fluorinated α-Al2O3(0001), with 15.3 bridging F per nm², surface Al atom (bonded to 2 F and 3 O, and to O of the adsorbate; 0.8 Å below the adsorbate-free surface's top heavy atom; one of 2 alike) beside reacted atomic O (turned into FO (with F from the slab, on Al)), coverage 0.73 per nm² | r2SCAN on r2SCAN+rVV10 geometries (remark: other products may be lower) | Bader atomic charge q(Al) in the electronic ground state: 2.52 e | Bader charge on core-ionised Al, counting the hole's positive charge: 3.03 e | difference between the highest and lowest initial-state Al 2p3/2 shifts of like atoms: 0.27 eV
AlN(10-10) (clean surface), surface Al atom (bonded to 3 N, and to O of the adsorbate; 0.1 Å below the adsorbate-free surface's top heavy atom) beside intact adsorbed acetylacetone (enol), 1.08 nm⁻² coverage | r2SCAN on r2SCAN+rVV10 geometries (remark: at best metastable, as a reacted form is lower) | Bader atomic charge q(Al) in the electronic ground state: 2.41 e | Bader charge on core-ionised Al, counting the hole's positive charge: 2.72 e
NiAl(110) (clean surface), surface Al atom (bonded to 6 Ni and 4 Al, and to I of the adsorbate; level with the adsorbate-free surface's top heavy atom; one of 2 alike) beside reacted TiI4 (split into I3Ti (on Ni) and I (on Al and Ni)), 1.08 nm⁻² coverage | r2SCAN on r2SCAN+rVV10 geometries (remark: other products may be lower) | Bader atomic charge q(Al) in the electronic ground state: 1.59 e | Bader charge on core-ionised Al, counting the hole's positive charge: 0.01 e